DFT results

In (I4/mmm) was studied in PET-OMat-S (machine-learned potential), where its elastic stiffness coefficient c11 equals 55.65 GPa, its elastic stiffness coefficient c12 equals 17.87 GPa, its elastic stiffness coefficient c13 equals 31.13 GPa, its elastic stiffness coefficient c33 equals 48.41 GPa and its elastic stiffness coefficient c44 equals 22.05 GPa. In the lab, it shows a C11 of 45.2 GPa (tetragonal, single crystal), a C12 of 40 GPa (single crystal), a C13 of 41.2 GPa (tetragonal, single crystal), a C33 of 45.15 GPa (tetragonal, single crystal, 300 K, adiabatic) and a C44 of 6.51 GPa (tetragonal, single crystal).

Within RPBE, trigonal CdZn2O3 (P3m1) is found to have a computed lowest direct bandgap of 0.160 eV.

tetragonal Sr2ZnN2 (I4/mmm) (biaxially strained by +2% in the (100) plane, cell otherwise fixed) was studied in HSE06@PBE, where its computed band gap equals 1.59 eV.

Within r2SCAN+rVV10, LaInPb (I41md) is found to have a DOS near EF (about ±0.2 eV) of 0.562 states/eV per atom.

Within PBEsol, a sheet of GaTe is found to have an E_vac − E_CBM of 3.84 eV.

orthorhombic HfNb2TiO8 (Cmm2) (biaxially strained by +3% in the (010) plane) was studied in PBEsol, where its a-axis length equals 6.933 Å, its unit-cell edge length b equals 6.657 Å, its lattice parameter c equals 6.310 Å, its density equals 6.160 g/cc, its average distance from each atom to its closest neighbor equals 2.034 Å and its shortest Nb nearest-neighbour distance equals 2.003 Å.

Within PBE, orthorhombic ErNiSn4 (Cmmm) is found to have a volume per atom of 23.4 A^3/atom.

rhombohedral TiWVC2 (R3m) was studied in PBEsol, where its DOS near EF (about ±0.2 eV) equals 0.441 states/eV per atom.